Calculations on Cr8Co (No. 139) with GGA-PBEsol yield a net spin moment of 0.24 μB/atom.
With LDA+U, we obtain for the (010) face of TiVO4 (No. 44) (9.4 Å thick) a net spin moment of 0.17 μB/atom.
Calculations on Ba2VO4 (I4/mmm) with sX-LDA yield a net spin moment of 0.14 μB/atom.
Calculations on a thin film exposing the (001) face of Mn2Zn5 (t_film ≈ 10 Å, surface ∥ parent {11-23}_hex, Ni replacing the outermost Mn) with HSE yield a net spin moment of 0.76 μB/atom.